transition-state theory on RPBE with r2SCAN+rVV10's prefactor predicts that a single Ni adatom on Al(111) under 1.5% of biaxial compression (remark: not checked against measurements; the prefactor is assumed, and may be tenfold off) has an adatom-surface atom exchange rate per path at 25 °C of 57000 s⁻¹, an adatom-surface atom exchange rate per path at 100 °C of 2e+06 s⁻¹, an adatom-surface atom exchange rate per path at 250 °C of 1.2e+08 s⁻¹ and an adatom-surface atom exchange rate per path at 400 °C of 1.1e+09 s⁻¹.
transition-state theory on r2SCAN+rVV10 predicts that a single Re atom adsorbed on Cu(100) (remark: this method missed its lab check on barriers; functionals disagree on its spin; the prefactor is assumed, and may be tenfold off) has an adatom-surface atom exchange rate per path at 25 °C of 9.8 s⁻¹, an adatom-surface atom exchange rate per path at 100 °C of 1900 s⁻¹, an adatom-surface atom exchange rate per path at 250 °C of 770000 s⁻¹ and an adatom-surface atom exchange rate per path at 400 °C of 2.2e+07 s⁻¹.
transition-state theory on RPBE with r2SCAN+rVV10's prefactor gives a single Sb atom adsorbed on Rh(100) (remark: the same calculation in r2SCAN+rVV10 missed its lab check on barriers; the prefactor is assumed, and may be tenfold off) an adatom-surface atom exchange rate per path at 25 °C of 1.3e-12 s⁻¹, an adatom-surface atom exchange rate per path at 100 °C of 1e-07 s⁻¹, an adatom-surface atom exchange rate per path at 250 °C of 0.038 s⁻¹ and an adatom-surface atom exchange rate per path at 400 °C of 46 s⁻¹.
transition-state theory on PBEsol with r2SCAN+rVV10's prefactor gives a single Rh atom adsorbed on Pt(100) (remark: the same calculation in r2SCAN+rVV10 missed its lab check on barriers; functionals disagree on its spin; the prefactor is assumed, and may be tenfold off) an adatom-surface atom exchange rate per path at 25 °C of 12000 s⁻¹, an adatom-surface atom exchange rate per path at 100 °C of 590000 s⁻¹, an adatom-surface atom exchange rate per path at 250 °C of 5.1e+07 s⁻¹ and an adatom-surface atom exchange rate per path at 400 °C of 6e+08 s⁻¹.
transition-state theory on RPBE with r2SCAN+rVV10's prefactor predicts that a single W adatom on Mo(110) with Pd in a quarter of its top layer (remark: not checked against measurements; the added element's arrangement is assumed; the prefactor is assumed, and may be tenfold off) has an adatom-surface atom exchange rate per path at 25 °C of 0.012 s⁻¹, an adatom-surface atom exchange rate per path at 100 °C of 8.4 s⁻¹, an adatom-surface atom exchange rate per path at 250 °C of 15000 s⁻¹ and an adatom-surface atom exchange rate per path at 400 °C of 930000 s⁻¹.
transition-state theory on r2SCAN+rVV10 with PBEsol's prefactor gives a single Ni adatom on Ir(110) (remark: this method missed its lab check on barriers; the program warned about an electronic state; the slab's magnetism may be an artefact; the prefactor is assumed, and may be tenfold off) an adatom-surface atom exchange rate per path at 25 °C of 4.7e-09 s⁻¹, an adatom-surface atom exchange rate per path at 100 °C of 6.5e-05 s⁻¹, an adatom-surface atom exchange rate per path at 250 °C of 3.4 s⁻¹ and an adatom-surface atom exchange rate per path at 400 °C of 1400 s⁻¹.
transition-state theory on r2SCAN+rVV10 with PBEsol's prefactor gives a single Pt atom adsorbed on Ru(10-10) (remark: this method missed its lab check on barriers; the slab's magnetism may be an artefact; the prefactor is assumed, and may be tenfold off) an adatom-surface atom exchange rate per path at 25 °C of 4.1e-20 s⁻¹, an adatom-surface atom exchange rate per path at 100 °C of 1.2e-13 s⁻¹, an adatom-surface atom exchange rate per path at 250 °C of 3.1e-06 s⁻¹ and an adatom-surface atom exchange rate per path at 400 °C of 0.039 s⁻¹.
transition-state theory on RPBE gives a single Sb atom adsorbed on Fe(100) (remark: the same calculation in r2SCAN+rVV10 missed its lab check on barriers; the prefactor is assumed, and may be tenfold off) an adatom-surface atom exchange rate per path at 25 °C of 3.3e-06 s⁻¹, an adatom-surface atom exchange rate per path at 100 °C of 0.014 s⁻¹, an adatom-surface atom exchange rate per path at 250 °C of 190 s⁻¹ and an adatom-surface atom exchange rate per path at 400 °C of 36000 s⁻¹.
transition-state theory on RPBE with PBEsol's prefactor predicts that a single Ru adatom on W(110) with Co in a quarter of its top layer (remark: not checked against measurements; the added element's arrangement is assumed; the prefactor is assumed, and may be tenfold off) has an adatom-surface atom exchange rate per path at 25 °C of 1.4e-13 s⁻¹, an adatom-surface atom exchange rate per path at 100 °C of 1.6e-08 s⁻¹, an adatom-surface atom exchange rate per path at 250 °C of 0.0098 s⁻¹ and an adatom-surface atom exchange rate per path at 400 °C of 16 s⁻¹.
transition-state theory on PBEsol with r2SCAN+rVV10's prefactor gives a single W adatom on Au(111) under 3% of biaxial compression (remark: not checked against measurements; the adatom is metastable, as it's lower once it enters or rearranges the surface; the prefactor is assumed, and may be tenfold off) an adatom-surface atom exchange rate per path at 25 °C of 7.1e+06 s⁻¹, an adatom-surface atom exchange rate per path at 100 °C of 8.7e+07 s⁻¹, an adatom-surface atom exchange rate per path at 250 °C of 1.5e+09 s⁻¹ and an adatom-surface atom exchange rate per path at 400 °C of 7.3e+09 s⁻¹.
transition-state theory on RPBE with r2SCAN+rVV10's prefactor predicts that a single Ge adatom on Mg(0001) (remark: the same calculation in r2SCAN+rVV10 missed its lab check on barriers; the prefactor is assumed, and may be tenfold off) has an adatom-surface atom exchange rate per path at 25 °C of 150000 s⁻¹, an adatom-surface atom exchange rate per path at 100 °C of 4.3e+06 s⁻¹, an adatom-surface atom exchange rate per path at 250 °C of 1.9e+08 s⁻¹ and an adatom-surface atom exchange rate per path at 400 °C of 1.6e+09 s⁻¹.
transition-state theory on RPBE with r2SCAN+rVV10's prefactor gives isolated Al_ad on Ag(111) (biaxial tension, ε = 3%) (remark: not checked against measurements; the prefactor is assumed, and may be tenfold off) an adatom-surface atom exchange rate per path at 25 °C of 4.7e+08 s⁻¹, an adatom-surface atom exchange rate per path at 100 °C of 2.7e+09 s⁻¹, an adatom-surface atom exchange rate per path at 250 °C of 2e+10 s⁻¹ and an adatom-surface atom exchange rate per path at 400 °C of 6e+10 s⁻¹.
transition-state theory on RPBE with r2SCAN+rVV10's prefactor gives a single Al adatom on Nb(100) (remark: the same calculation in r2SCAN+rVV10 missed its lab check on barriers; the prefactor is assumed, and may be tenfold off) an adatom-surface atom exchange rate per path at 25 °C of 2.4e-09 s⁻¹, an adatom-surface atom exchange rate per path at 100 °C of 4.9e-05 s⁻¹, an adatom-surface atom exchange rate per path at 250 °C of 4.1 s⁻¹ and an adatom-surface atom exchange rate per path at 400 °C of 2200 s⁻¹.